Simulation summary

r2SCAN on r2SCAN+rVV10 geometries gives one Kr atom in hydrogenated amorphous carbon (a-C:H) with 36% H (modelled as C96H54) (remark: not checked against measurements; the glass is a bond-switching model) an incorporation energy at the lowest-energy site (relative to the isolated gas species, negative if bound, median of 5 supercells) of 0.02 eV.
PBE0-D3(BJ) on r2SCAN+rVV10 geometries predicts that one H2 molecule in amorphous phase of ZrO2 (remark: not checked against measurements; a learned potential made the glass; for the intact gas, which may also react with the glass) has an incorporation energy at the lowest-energy site (relative to the isolated gas species, negative if bound, median of 5 supercells) of 0.02 eV.
PBE0-D3(BJ) on r2SCAN+rVV10 geometries predicts that one NH3 molecule in SiOCN (amorphous, 11 at% H, model formula Si40O40N18C10H14) (remark: not checked against measurements; the glass is a bond-switching model) has an incorporation energy at the lowest-energy site (relative to the isolated gas species, negative if bound, median of 5 supercells) of -0.73 eV.
rev-vdW-DF2 on r2SCAN+rVV10 geometries predicts that one H2 molecule in Si46N32C26H28 model of a-SiCN:H at 21 at% H (remark: not checked against measurements; the glass is a bond-switching model; for the intact gas, which may also react with the glass) has an incorporation energy at the lowest-energy site (relative to the isolated gas species, negative if bound, median of 5 supercells) of -0.17 eV.
PBE0-D3(BJ) on r2SCAN+rVV10 geometries predicts that one HF molecule in BPSG with an atomic ratio B:P:Si = 3:2:14 (modeled as Si28B6P4O75) (remark: not checked against measurements; the glass is a bond-switching model; for the intact gas, which may also react with the glass) has an incorporation energy at the lowest-energy site (relative to the isolated gas species, negative if bound, median of 5 supercells) of -0.60 eV.
r2SCAN on r2SCAN+rVV10 geometries gives one NH3 molecule in organosilicate glass (SiCOH) with one methyl group to three Si (modelled as Si30C10O55H30) (remark: not checked against measurements; the glass is a bond-switching model) an incorporation energy at the lowest-energy site (relative to the isolated gas species, negative if bound, median of 5 supercells) of -0.26 eV.
PBE0-D3(BJ) on r2SCAN+rVV10 geometries predicts that one NO molecule in amorphous SiC:H with a hydrogen content of 42 at.% (simulation cell Si40C44H60) (remark: not checked against measurements; the glass is a bond-switching model; the search can miss sites where the gas takes an electron or reacts) has an incorporation energy at the lowest-energy site (relative to the isolated gas species, negative if bound, median of 5 supercells) of -0.10 eV.
PBE0-D3(BJ) on r2SCAN+rVV10 geometries predicts that one N2 molecule in amorphous SiO2 with one OH group to six Si (modelled as Si36O75H6) (remark: not checked against measurements; the glass is a bond-switching model) has an incorporation energy at the lowest-energy site (relative to the isolated gas species, negative if bound, median of 5 supercells) of -0.29 eV.